{"formula": "4H-SiC", "case": "vanadium atom occupying a silicon lattice site paired with a carbon vacancy, 4H polytype, charge +2, spin 1/2, on the hexagonal site of C and the quasi-cubic site of Si, about Cs symmetry, nucleus: V with 3 C at 1.93 to 2.06 Å, part of the defect and with the most spin", "xc": "PBEsol on HSE06 geometries", "remark": "transition-metal guests' couplings missed their lab check; the orbital term is left out, and may be large", "A_iso(⁵¹V) [MHz]": -42.0, "A_dip(⁵¹V) (A_∥ = A_iso + 2A_dip) [MHz]": -63.9}